Calculated properties

RbMgInCl6 [P312] by GGA-PBEsol => bulk modulus K 17 GPa
BaTaP2 [R-3m] by PET-OMat-S (machine-learned potential) => elastic modulus C44 71.68 GPa, isotropic Poisson ratio (VRH) 0.247, longitudinal sound velocity v_l (polycrystalline) 4.658 km/s, transverse elastic wave velocity in the polycrystal 2.699 km/s, elastic-constant Debye temperature T_D 315.4 K
BaSn2 [P-3m1] by HSE (remark: without LO-TO splitting) => highest-frequency Γ mode without LO–TO splitting 160 cm^-1
Cd4Zn2SeS3Te2 [C2], biaxially strained by -1.5% in the (001) plane by MACE-MPA-0 (machine-learned potential) (remark: without LO-TO splitting) => highest-frequency Γ mode without LO–TO splitting 263 cm^-1
Ru2CuAl3 [P4/mmm] by HSE => average DOS within approximately ±0.2 eV of the Fermi level 0.219 states/eV per atom
Cu2MgTiS2Se2 [Fmm2] by r²SCAN (remark: without LO-TO splitting) => highest-frequency Γ mode without LO–TO splitting 404 cm^-1
LaLuV2O8 [I-4m2], biaxially strained by -0.5% in the (001) plane by r²SCAN => ΔE vs. the undeformed cell 0.499 meV atom⁻¹, average in-plane normal stress (+ tensile, − compressive) -1.162 GPa
BeAg2IBr3 [Cm] by rSCAN (remark: doubtful: it includes the strain energy of another functional's geometry) => ΔH_f -0.8 eV/atom
CaWF6 [P312] by SCAN+rVV10 => volume per atom 15 Å³ per atom
Pb2HgSn2S5 [R-3m] by DFT-LDA => theoretical smallest valence-to-conduction band gap at the same k-point 0.265 eV
Cr2MoRh6Pt3 [C2/m] by SevenNet-0 (machine-learned potential) => bulk modulus K 244 GPa
MgSc2Ti [P4/mmm] by MACE-MPA-0 (machine-learned potential) (remark: doubtful: it relaxed to a cell whose proportions differ from the given one's by over 8%) => volume per atom 22 Å³ per atom
Mo4Se5STe2 [P1] by HSE06+D3(BJ) => m_e* 0.46 m_0
YAuTe2 [R-3m] by r²SCAN => hole conductivity effective mass (directional harmonic mean) 0.326 m_0
Ti2SiGeO8 [I-4m2], on the lattice of Sn2SiGeO8 by HSE => theoretical smallest valence-to-conduction band gap at the same k-point 3.857 eV
Au3ZnAl2 [P4/mmm] by r²SCAN => volume per atom 16 Å³ per atom